Simulation summary

[GGA-PBEsol] stannite Ag2CdGeSe4: shear modulus (Hill average) = 14.87 GPa, Young's modulus (Hill average) = 41.01 GPa, elastic constant C11 = 67.76 GPa, elastic constant C12 = 50.51 GPa, elastic constant C13 = 50.48 GPa, elastic constant C33 = 69.35 GPa